Crystal & Symmetry & Case & Theory & D(E) averaged from about 0.4 eV below to about 0.4 eV above E_F [states/eV per atom] \\
\hline
MgYSc4Se8 & R3m & Cl substituting for Se (next to 1 Mg and 3 Sc), 1 in 16 & DFT-LDA & 0.562 \\